| Compound | Symmetry | Method | Result |
|---|---|---|---|
| Bi2CoFeO6 | R3 | DFT-r2SCAN | flatness of the equilibrium shape 1 |
| Hf3SnO8 | P2 | r²SCAN+rVV10 | flatness of the equilibrium shape 1.106; share of the equilibrium shape on its main form of face 32 %; sphericity of the equilibrium shape 0.93 |
| HgCdSeS | R3m | r²SCAN+rVV10 | flatness of the equilibrium shape 1; sphericity of the equilibrium shape 0.90 |
| Bi2FeGaO6 | R3 | r²SCAN+U | flatness of the equilibrium shape 1 |